Computed values

Crystal, Space group, Theory, Volume [Å^3/atom]
Sr2ZnAsP, P21/m, r2SCAN+rVV10, 27.4